When Pt3RuLa2As4 (space group P-4m2, tetragonal) is calculated with r2SCAN, the volume is 19.4 Å³/atom.